First-principles data

- orthorhombic Cs1 F6 Ga1 Mg1 (Imma): r2SCAN+rVV10 mean atomic volume 14.7 Å³ per atom
- orthorhombic B2 K1 O6 Ta1 (Pmn21): r2SCAN mean atomic volume 13.5 Å³ per atom
- orthorhombic Cu2 Sn1 Te4 Tl2 (Fmm2): phonons at Γ and the response to a field (r2SCAN) low-frequency dielectric constant used as input to AMSET 35.5, effective POP energy 8 meV
- Ca4Au5Ge3 (P-6m2): r2SCAN, from the optical spectrum Drude plasma frequency 4.18 eV